Within HSE, a hydrogen interstitial defect neighboring the oxygen vacancy (H<sub>i</sub>–V<sub>O</sub>) in α-quartz SiO<sub>2</sub> (net spin 0 μB at charge +1 and 1 μB at charge 0) (remark: one charge is never the lowest (negative U)) is found to have a transition level ε(0/+1) measured from the VBM of 5.23 eV and a transition level ε(0/+1) measured down from the CBM of 2.60 eV.
A zinc atom occupying a gallium lattice site neighboring a magnesium atom occupying a gallium lattice site (Zn<sub>Ga</sub>–Mg<sub>Ga</sub>) in monoclinic Ga<sub>2</sub>O<sub>3</sub> (charge -1, spin 1/2, on the Ga site with 4 O at a mean 1.84 Å and the Ga site with 6 O at a mean 2.00 Å, about C1 symmetry, nucleus: Ga with 4 O at 1.83 to 1.86 Å, 3.3 Å from the atom with the most spin) was studied in r²SCAN on HSE06 geometries (remark: the isotropic part lacks core polarization; in a test radical the isotropic part was over 25% off the all-electron value), where its A<sub>iso</sub>(⁶⁹Ga) equals -21.5 MHz and its b(⁶⁹Ga) (axial hf term, A∥ = a + 2b) equals 0.63 MHz.
An In atom (bonded to 6 O at 2.16 to 2.27 Å) in amorphous In-Zn mixed oxide with a molar In-to-Zn ratio of 1:2 (defect-free, quenched sample 3) was studied in LAK on r²SCAN geometries (remark: such values missed their lab check, which had only other elements; a learned potential made the glass), where its quadrupole coupling constant C_Q of ¹¹⁵In equals 100 MHz.
A tungsten atom occupying an aluminum lattice site (W<sub>Al</sub>) in rhombohedral AlLaO<sub>3</sub> was studied in DD-RSH-CAM, where its nearest-neighbour W–O distance, charge state 0 equals 2.04 Å, its W dopant offset from the lattice site at q = 0 equals 0.00 Å, its nearest-neighbour W–O distance, charge state -1 equals 2.08 Å, its W dopant offset from the lattice site at q = -1 equals 0.00 Å, its nearest-neighbour W–O distance, charge state -2 equals 2.08 Å and its W dopant offset from the lattice site at q = -2 equals 0.12 Å.
Mn substituting for Ga at the Ga-core Lomer edge dislocation in GaAs (F-43m) (Burgers vector 1/2⟨110⟩, line along ⟨110⟩, glide plane (001), core structure: 5/7 ring, one defect per 16.0 Å of line) was studied in r²SCAN (remark: the crystal between the cell's cores is strongly sheared), where its d<sub>min</sub>(Mn–X) in bulk, X = any neighboring atom, charge state -1 equals 2.49 Å, its Löwdin charge of Mn in the bulk, charge state -1 equals 1.06 e and its Hirshfeld-projected atomic moment of manganese in the bulk for defect charge -1 equals 4.35 μ_B.
A cobalt atom occupying an yttrium lattice site (Co<sub>Y</sub>) in rhombohedral YOF (R-3m) was studied in r²SCAN with HSE06 band edges (remark: this method missed its lab check on levels), where its zero-phonon line for electron capture in charge state 0 equals 3.83 eV, its lattice relaxation energy for electron capture by the 0 charge state equals 1.38 eV, its average phonon energy for electron capture in charge state 0 equals 61 meV, its HR factor S, lower limit (e⁻ capture, charge state 0) equals 22.8, its classical electron capture barrier ΔE<sub>b</sub> (initial charge 0) equals 1.08 eV and its emission FWHM at 300 K for electron capture in charge state 0 equals 0.75 eV.
The reaction Si-O + HF → Si-F + H-O of one molecule with one Si-O bond in amorphous-phase La<sub>2</sub>Si<sub>2</sub>O<sub>7</sub> (at one 1.61 Å bond picked for a low transition state, with the attacked Si bonded to 4 O, and the leaving O to 1 Si and 2 La at angles of 121° and 125° to the bond, with the molecule beside it, before it reacts) was studied in r²SCAN+rVV10 (remark: a learned potential made the glass; other bonds change too), where its Bader charge on the attacked Si atom equals 3.21 e, its AIM charge on the departing oxygen atom equals -1.53 e, its net Bader charge on the reacting molecule's F equals -0.81 e and its Bader charge of the transferred hydrogen equals 0.70 e.
the aqueous cleavage of the In-P bond of In(OH)2(H2O)-PH2 (a cluster model of InP) by water (helped by NH3) (3 further explicit waters, etchant at 1 mol/L, hydrolysis) was studied in r²SCAN-D4/SMD//B3LYP-D4 (remark: this method missed its lab check; the change with temperature is unreliable; the metal has fewer neighbors than in many solids, so may react far more easily than its film; the metal may hold too few waters; ωB97M-V's barriers on metals are below measured ones), where its per-bond log10 TST rate (rate in s⁻¹) for 1 M etchant at T = 80 °C equals -0.4.
Within transition-state theory on PBEsol, Rh adatom at a close-packed V(110) step (remark: the same calculation in r2SCAN+rVV10 missed its lab check on barriers; the adatom is metastable, as it's lower once it enters or rearranges the surface) is found to have an interlayer mass-transport rate per path, hopping mechanism, downward, at 25 °C of 7.5e-13 s⁻¹, an interlayer mass-transport rate per path, hopping mechanism, downward, at 100 °C of 5.9e-08 s⁻¹, an interlayer mass-transport rate per path, hopping mechanism, downward, at 250 °C of 0.023 s⁻¹ and an interlayer mass-transport rate per path, hopping mechanism, downward, at 400 °C of 28 s⁻¹.
A sulfur atom occupying a carbon lattice site neighboring a boron atom occupying a carbon lattice site (S<sub>C</sub>–B<sub>C</sub>) in 4H-SiC (P6<sub>3</sub>mc) (4H polytype, charge 0, spin 1/2, on the hexagonal site of C and the quasi-cubic site of C, about C1 symmetry, nucleus: C with 4 Si at 1.88 to 1.89 Å, 3.56 Å from the atom with the most spin) was studied in DD-PBE0 on HSE06 geometries (remark: probably depends on the cell's size), where its ¹³C Fermi contact term a equals 28.5 MHz, its dipolar part of the ¹³C hyperfine interaction, (A∥ − A<sub>iso</sub>)/2 equals 0.15 MHz and its spin-up minus spin-down electron count in the atom's Voronoi cell equals 0.005 electrons.
The reaction O-H* + MoOCl4 → O-MoOCl3* + HCl (first ligand exchange) on hydroxylated monoclinic HfO2(-111), with 2.3 terminal OH and 2.3 bridging OH per nm² (1.31 nm² cell) was studied in HSE06-D3(BJ)//r²SCAN+rVV10 (remark: not checked against measurements; a surface atom is also pulled from its site), where its reaction energy ΔE, separated reactants → separated products, at the most favorable site found equals -1.99 eV.
A Ga atom (bonded to 4 O; 2.84 Å from the defect) at interstitial H (charge -1; as a hydroxyl; nearest metals Zn at 2.5 Å, Zn at 2.5 Å, Zn at 2.7 Å, Ga at 2.8 Å and In at 3.1 Å) in In-Ga-Zn oxide (amorphous, 1:1:2 metal atomic ratio) was studied in r²SCAN (remark: such values missed their lab check; a learned potential made the glass; it may ionize in a larger cell; metals trap two of the electrons, and in HSE06 such forms are almost never as stable as charge +1; includes a lasting rearrangement of the glass), where its nuclear quadrupole coupling constant C_Q of ⁷¹Ga equals -21.7 MHz and its η<sub>Q</sub> equals 0.10.
InP (F-43m) with C on 1.56% of the In sites (3.1×10²⁰ cm⁻³) (periodic array of neutral dopants, at the undoped r2SCAN+rVV10 lattice, site symmetry 3m, no spin-orbit coupling) was studied in TASK on r²SCAN geometries (remark: not checked against measurements; another form is close in energy, and other methods may prefer it), where its supercell magnetic moment per dopant atom equals 1 μ_B, its C magnetic moment equals 0.36 μ_B and its contribution of C's neighbours to the magnetic moment equals -0.01 μ_B.
a Ge dangling bond back-bonded to three O atoms near the GeO<sub>2</sub>/Ge(110) interface (2.0 Å into the amorphous GeO2 from interface 2) was studied in TASK (remark: one site in one model; one charge is only metastable; the same calculation in HSE06 missed its lab check), where its thermodynamic transition level ε(+1/0) relative to the Ge valence band maximum equals -0.35 eV.
substitutional Ni on the Sc site at the Σ5 (310)[001] symmetric tilt grain boundary in L1₂-ordered Al<sub>3</sub>Sc (one solute atom per 1.06 nm²) was studied in r²SCAN (remark: not checked against measurements; the solute relaxes over 1 Å off that site), where its E<sub>seg</sub> at the most stable segregation site, relative to a substitutional site in bulk Al<sub>3</sub>Sc (negative if bound) equals -1.22 eV.
Within dielectric-dependent r²SCAN hybrid on r²SCAN geometries, Na on an interstitial site at the Frank sessile partial dislocation of interstitial type in Si (Fd-3m) (Burgers vector 1/3⟨111⟩, line along ⟨110⟩, fault plane (111), core structure: 5/7 ring, with every atom fourfold, one defect per 15.4 Å of line) (remark: the same calculation in r2SCAN missed its lab check) is found to have a binding energy to the dislocation in charge state +1 (positive = attractive) of 1.10 eV.
the gas-phase oxidative addition Rh(hfac)(CO)2 + H2O → RhH(hfac)(OH)(CO)2 (hfac: hexafluoroacetylacetonate) was studied in PBE0-D3(BJ)//ωB97X-D3(BJ) (remark: the same calculation in ωB97M-V missed its lab check on activation energies), where its Δ‡H at 298 K (singlet PES, referenced to separated reactants) equals 178.9 kJ mol⁻¹.
The reaction OMe* → O* + CH3* (ligand's decomposition on a metal; following MeOH → OMe* + H) on adsorbate-free Pt(111) (1.07 nm² cell) was studied in r²SCAN+rVV10 (remark: its electronic state is in doubt), where its zero-point vibrational energy correction to the barrier height equals -0.10 eV and its ΔE<sub>ZPE</sub> of the reaction equals -0.06 eV.
Within RPBE//r²SCAN+rVV10, the removal of one surface atom as H2O(g) on initially bare WO<sub>3</sub>(001) (monoclinic phase) + 2.8 HF/nm² adsorbed (1.08 nm² cell) (remark: not checked against measurements; an upper bound) is found to have a lowest removal energy found among the sites, with any ligands supplied by the surface of 0.40 eV.
Within r²SCAN, a gallium atom occupying a nickel lattice site (Ga<sub>Ni</sub>) in NiSi<sub>2</sub> (Fm-3m) (rich limits set by the pure elements or spontaneous vacancies, ignoring other compounds) (remark: not checked against measurements) is found to have a defect formation energy of dissolved Ga, Ni-rich chemical potentials, bulk Ga reference of 3.02 eV and a defect formation energy of dissolved Ga, Si-rich chemical potentials, bulk Ga reference of 2.69 eV.
the overall reaction RhF<sub>6</sub>(g) + (3/2) Al(CH<sub>3</sub>)<sub>3</sub>(g) → Rh(s) + (3/4) Al(CH<sub>3</sub>)<sub>2</sub>F(g) + (3/4) AlF<sub>3</sub>(g) + 3 CH<sub>3</sub>F(g) was studied in rev-vdW-DF2 (remark: this method missed its lab check, putting depositions too far uphill), where its ΔE<sub>el</sub> for the reaction equals -9.84 eV, its Gibbs reaction energy at 200 °C, all gases at 1 bar each equals -10.94 eV, its Gibbs reaction energy at 300 °C, all gases at 1 bar each equals -11.18 eV and its Gibbs reaction energy at 400 °C, all gases at 1 bar each equals -11.42 eV.
A Ga atom (bonded to 4 O; 3.90 Å from the defect) at interstitial H (charge -1; as a hydroxyl; nearest metals Ga at 2.6 Å, Ga at 2.6 Å, Ga at 2.8 Å, Ga at 2.8 Å and In at 3.0 Å) in amorphous In-Ga oxide (In:Ga = 1:5) was studied in HSE06 on r²SCAN geometries (remark: such values missed their lab check; a learned potential made the glass; the structure isn't a minimum in HSE06; metals trap two of the electrons, and in HSE06 such forms are almost never as stable as charge +1; includes a lasting rearrangement of the glass; the sign means little, as η is near 1), where its nuclear quadrupole coupling constant C_Q of ⁷¹Ga equals 19.2 MHz.
Within optB86b-vdW on r²SCAN geometries, a bismuth atom occupying a silicon lattice site (Bi<sub>Si</sub>) in TiSi<sub>2</sub> (Fddd) (remark: not checked against measurements) is found to have a defect formation energy of dissolved Bi, chemical potentials fixed by bulk Bi and bulk Si of 2.26 eV.
C<sub>2</sub>H<sub>6</sub> adsorbed on the ZrAl<sub>3</sub>(110) surface, D0₂₃ structure, Al-terminated was studied in optB88-vdW//rev-vdW-DF2 (remark: the same calculation in rev-vdW-DF2 missed its lab check), where its binding energy to the surface (negative if bound) equals -0.26 eV and its formation energy with CH<sub>4</sub>(g) and H<sub>2</sub>(g) as reference states equals 0.45 eV.
A tungsten atom occupying a hafnium lattice site neighboring a nitrogen atom occupying an oxygen lattice site (W<sub>Hf</sub>–N<sub>O</sub>) in ordered Hf<sub>0.5</sub>Zr<sub>0.5</sub>O<sub>2</sub> (Pc) (an ordered alloy, in its lowest form at each charge) was studied in HSE (remark: not checked against measurements), where its lowest eigenvalue of the elastic dipole tensor in charge state +1, with the Fermi level at the VBM (positive for lattice expansion) equals -7.6 eV, its P<sub>2</sub> (principal elastic dipole components ordered P<sub>1</sub> ≤ P<sub>2</sub> ≤ P<sub>3</sub>, positive = expansive), q = +1, E<sub>F</sub> = E<sub>VBM</sub> equals -5.0 eV and its largest elastic dipole eigenvalue at charge +1, Fermi energy at the valence-band maximum (positive if the lattice expands) equals 1.0 eV.
the gas-phase ion-pair formation e⁻ + Sn(iPr)(NMe2)3 → Sn(iPr)(NMe2)2⁻ + NMe2⁺ (rearranged) + e⁻ was studied in PBE0-D3(BJ)//ωB97X-D3(BJ) (remark: not checked against measurements), where its thermochemical threshold at 0 K equals 6.34 eV.
Within PBEsol + non-self-consistent spin-orbit coupling on rescaled r²SCAN geometries, TaN (Fm-3m) (remark: not checked against measurements) is found to have a bulk Sharvin conductance per unit area in the [1-21] direction at 300 K of 1.59 ×10¹⁵ S/m².
Al<sub>2</sub>SiO<sub>5</sub>/GaN(0001) interface with a nearby nitrogen vacancy (1.5 Å into the GaN from interface 1, the Ga face, (0001), of GaN against Al2SiO5, at a site bonded to 4 Ga) was studied in r²SCAN (remark: one site in one model; a metastable level in HSE06; the same calculation in HSE06 missed its lab check), where its energy of the 0/-1 transition level relative to the valence-band edge of GaN equals 2.19 eV.
Within r²SCAN+rVV10, the reaction Mg-O + H2 → Mg-H + H-O of one molecule with one Mg-O bond in amorphous-phase MgSiO<sub>3</sub> (at one 1.99 Å bond picked as typical, with the attacked Mg bonded to 5 O, and the leaving O to 1 Si and 2 Mg at angles of 121° and 145° to the bond) (remark: not checked against measurements; a learned potential made the glass; the search is unsure in glasses with a metal) is found to have a pre-reactive complex energy relative to the separated reactants (free molecule and empty glass) of 0.21 eV.
Within rev-vdW-DF2, the band of the symmetric N-H stretch of weakly hydrogen-bonded NH2 bonded to Si (one mode per cell) at the reacting site before the step N-H* + SiHCl3 → N-SiHCl2* + HCl on β-Si<sub>3</sub>N<sub>4</sub>(0001) with 6.0 NH<sub>2</sub>/nm² and 6.0 NH/nm² (1.5 nm² cell) (remark: not checked against measurements) is found to have an IR band intensity per simulation cell (electric field along the surface normal) of 0.1 km/mol.
HCHO adsorbed on Mo(110) precovered with 3.6 PF3 per nm² (1.12 nm² cell) was studied in r²SCAN+rVV10//rev-vdW-DF2 (remark: the same calculation in rev-vdW-DF2 missed its lab check on clean surfaces), where its binding energy to the surface (negative if bound) equals -2.72 eV and its shift in adsorption energy vs. the clean surface (positive if weaker) equals -0.04 eV.
an antiparallel bilayer of CdI<sub>2</sub>-type ZnBr<sub>2</sub> on PtSe<sub>2</sub> with AbC BaC stacking (sites lettered from the bottom, anions in capitals, strained to a common lattice) was studied in rev-vdW-DF2 (remark: not checked against measurements), where its valence band edge E<sub>v</sub> relative to the vacuum above the top surface equals -5.747 eV and its CBM energy referenced to the top-surface vacuum level equals -4.405 eV.